Calculated properties

Within PBEsol on r2SCAN geometries, Ge_Ti in a-TiSi (mean over sites) (remark: not checked against measurements; a learned potential made the glass; some hops differ from the host atom's; only 2 sites gave a value; sites were chosen for an easy hop of the host's atom) is found to have a difference in vacancy-mediated diffusion activation energy from Ti self-diffusion, taken as barrier difference less vacancy binding energy of -0.16 eV. Within RPBE on r2SCAN geometries, Al_Ti in a-TiSi (mean over sites) (remark: not checked against measurements; a learned potential made the glass; only 2 sites gave a value; sites were chosen for an easy hop of the host's atom) is found to have a difference in vacancy-mediated diffusion activation energy from Ti self-diffusion, taken as barrier difference less vacancy binding energy of -0.40 eV.